Formula  Space group  Case  Functional  Remark  Result
ZrNbAs  I4/mmm  -0.8% biaxial strain in the (001) plane  PET-OMAD-S (machine-learned potential)  -  volume 17.8 Å³/atom
Ba2ZrTiO6  Fm-3m, cubic  +1.5% [111] uniaxial strain  DFT (PBEsol)  -  lowest optical phonon at the zone centre (negative if imaginary) 99.19 cm⁻¹; mean electronic relative permittivity 5.679; long-wavelength refractive index (mean over directions) 2.383; birefringence (extraordinary less ordinary index) 0.011
LuSi2NbO8  I-4, tetragonal  -  vdW-DF-C09  doubtful: it includes the strain energy of another functional's geometry  energy of formation -3.09 eV/atom
Hf2CuIr  Fm-3m, cubic  -  DFT (PBEsol)  -  Poisson's ratio (Hill average) 0.377; longitudinal speed of sound in a polycrystal 4.056 km/s; transverse speed of sound in a polycrystal 1.800 km/s; elastic Debye temperature 236.3 K
orthorhombic molybdenum monoboride  -  -  r2SCAN meta-GGA  -  longest distance from Mo to its first shell of neighbours 2.514 Å
Ag2Au2TeSe  Cmm2  -  rVV10  -  shear modulus (Hill average) 11.14 GPa; Young's modulus (Hill average) 29.51 GPa; highest zone-centre vibration of the computed cell 204.4 cm⁻¹; Poisson's ratio (Hill average) 0.325; longitudinal speed of sound in a polycrystal 2.248 km/s; transverse speed of sound in a polycrystal 1.145 km/s
RhNiZn2  P4/mmm, tetragonal  -  HSE06 hybrid DFT  -  density of states within about 0.2 eV of the Fermi level 0.248 states/eV per atom; mean Fermi velocity 7.341 10⁵ m/s; shear modulus (Hill average) 77.10 GPa; Young's modulus (Hill average) 200.9 GPa; elastic constant C11 285.0 GPa; elastic constant C12 80.70 GPa
Zr2TaRu6Zn3  Cmmm, orthorhombic  -  rev-vdW-DF2  -  density of states within about 0.4 eV of the Fermi level 0.831 states/eV per atom
RbNa2CuS2  I4/mmm, tetragonal  -  DFT (PBEsol)  -  lowest optical phonon at the zone centre (negative if imaginary) 22.02 cm⁻¹; mean electronic relative permittivity 3.692; long-wavelength refractive index (mean over directions) 1.921; birefringence (extraordinary less ordinary index) 0.207
δ-Pd2Al3  P-3m1, trigonal  4.5 GPa  r2SCAN meta-GGA  -  volume 15.4 Å³/atom
SrCu3O4  Cmmm, orthorhombic  ε = -1.5% along [010], all other strain components zero  HSE06 hybrid DFT  doubtful  calculated band gap 2.67 eV
LiAg3In2Cl6  C2, monoclinic  -  DFT (PBEsol)  doubtful  mean electron mass 0.61 m_e